DFT results

tetragonal SnAu₃ in No. 139; PBEsol; formation energy -0.07 eV atom⁻¹